ordered FeSe0.5Te0.5 [P4mm], isolated sheet, 4-layer
functional: rev-vdW-DF2
average nearest-neighbor distance ⟨dNN⟩: 2.431 angstrom
thickness d from the bottommost to the topmost atom: 21.82 angstrom
average layer-to-layer distance: 6.126 angstrom